At the Boltzmann equation in PET-MAD (on a structure that the potential relaxed and DFT didn't) level, MgS (F-43m) (temperature: 300) shows a mean phonon thermal conductivity κph at room temperature from the Peierls-Boltzmann equation with a learned interatomic potential of 47.30 W/(m·K), a lattice contribution to the thermal conductivity at room temperature, maximum over all directions (Boltzmann transport, machine-learnt potential) of 47.30 W/(m·K), a phonon thermal conductivity κph in the direction where it is lowest, from the Boltzmann equation with an ML potential at room temperature of 47.3 W/(m·K), a κL,max/κL,min at room temperature (MLIP, BTE) of 1.00, an isotopically pure mean κL at room temperature (MLIP, BTE) of 50.30 W/(m·K) and a mean frequency-normalised phonon linewidth at room temperature from MLIP-based Boltzmann transport of 0.6 %.
At the Boltzmann equation in PET-MAD, on a structure that the potential relaxed and DFT didn't level, PtZrSe4 (R-3m) (temperature: 300) shows a mean phonon thermal conductivity κph at room temperature from the Peierls-Boltzmann equation with a learned interatomic potential of 19.97 W/(m·K), a lattice contribution to the thermal conductivity at room temperature, maximum over all directions (Boltzmann transport, machine-learnt potential) of 29.54 W/(m·K), a phonon thermal conductivity κph in the direction where it is lowest, from the Boltzmann equation with an ML potential at room temperature of 0.84 W/(m·K), a κL,max/κL,min at room temperature (MLIP, BTE) of 35.23, an isotopically pure mean κL at room temperature (MLIP, BTE) of 20.82 W/(m·K) and a mean frequency-normalised phonon linewidth at room temperature from MLIP-based Boltzmann transport of 1.0 %.